Simulation summary

* trigonal Mg2Ga2Se5 [P-3m1]: DFT (r2SCAN) density ρ 4.51 g cm⁻³, energy relative to the most stable decomposition products 14 meV/atom, cohesive energy 3.46 eV atom⁻¹